When Sb2Se2S (space group R3m, no. 160) is calculated with HSE06 + SOC, the σ/τ (undoped, 300 K) is 2.5e-05 ×10¹⁸ per Ω m s, the σ/τ (undoped, 600 K) is 0.018 ×10¹⁸ per Ω m s and the σ/τ (undoped, 900 K) is 0.23 ×10¹⁸ per Ω m s.